DFT results

Q: What does r2SCAN give for rhombohedral Li4Pu3ZrS8 (R-3m, rhombohedral)?
A: The magnetisation is 0.57 T and the spin polarisation at Fermi level is 100 %.

Task: estimate the r2SCAN result for tetragonal YPt3P (P4mm, tetragonal).
Answer: plasma frequency 4.05 eV, rms Fermi velocity 5.26 ×10⁵ m/s, resistivity times mean free path 16.8 ×10⁻¹⁶ Ω m², lowest plasma frequency 3.97 eV, highest plasma frequency 4.20 eV and resistivity times mean free path along best axis 16.8 ×10⁻¹⁶ Ω m²